We ran r2SCAN on SnSiGe2 (R3m) (-2% biaxial strain in the (0001) plane) and found that its density of states within about 0.2 eV of the Fermi energy is 0.056 states/eV per atom.